DFT-HSE06 gives Al2 V1 Zr1 in P4/mmm a bulk modulus of 128 GPa. DFT-PBEsol gives Ca2 O3 Zn1 in Cmc2_1 a lattice constant a of 11.20 Å, a lattice constant b of 6.456 Å, a lattice constant c of 4.803 Å, a density of 3.702 g/cm³ and a mean distance to the nearest neighbour of 2.051 Å. DFT-PBEsol predicts that Rh3 Zn1 in P4/mmm has a volume of 13 Å³/atom. DFT-HSE06 gives As3 Cs2 K2 Mg4 Sb1 in I4mm (-1.5% (001) biaxial strain) a volume of 31 Å³/atom. PBEsol on HSE06 bands with spin–orbit coupling gives wurtzite GaN in P63mc (+2.4% uniaxial strain along [1-100]) an electron mobility at 300 K (mean over directions) of 1748 cm²/(V s), an electron mobility at 300 K (along the stress) of 1846 cm²/(V s), an electron mobility at 300 K (across the stress, on average) of 1699 cm²/(V s), a hole mobility at 300 K (mean over directions) of 100.4 cm²/(V s), a hole mobility at 300 K (along the stress) of 45.82 cm²/(V s) and a hole mobility at 300 K (across the stress, on average) of 127.6 cm²/(V s). As measured, unstrained GaN (P63mc) has a hole mobility of 0.001 m²/(V s), or 10 cm²/(V s) (298 K, low field). As measured, unstrained GaN (hexagonal, P63mc) has an electron mobility of 900 cm²/(V s) (298 K). MACE-MPA-0+D3(BJ) (machine-learned potential) predicts that Bi6 Ca4 O13 in Amm2 has a lowest optical phonon at the zone centre (negative if imaginary) of 50.80 cm⁻¹. DFT-r2SCAN gives Cu1 Na2 Rb1 Se2 in I4mm a calculated band gap of 2.1 eV. DFT-HSE06 predicts that Ag1 Br1 Cl3 Ga1 in P1 (uniaxial ε_[100] = +2%, ε⊥ = 0) (remark: without LO-TO splitting) has a top optical phonon of 359 cm-1. DFT-r2SCAN gives Al1 As2 Ga3 P2 in Fmm2 a volume of 22 Å³/atom. rSCAN predicts that Ga2 K1 Rb1 Te4 in I422 has a hole mass (harmonic mean over directions) of 0.627 m_e. DFT-r2SCAN gives Pt2Co3 in R-3m an elastic constant C13 of 138.7 GPa, an elastic constant C33 of 398.5 GPa, an elastic constant C44 of 81.99 GPa, a largest spin moment on one atom of 2.066 μB, a Poisson's ratio (Hill average) of 0.302 and a longitudinal speed of sound in a polycrystal of 5.084 km/s. DFT (LDA) gives Rh2Sb in Fm-3m a density of states within about 0.2 eV of the Fermi level of 0.398 states/eV per atom and a mean Fermi velocity of 7.317 10⁵ m/s.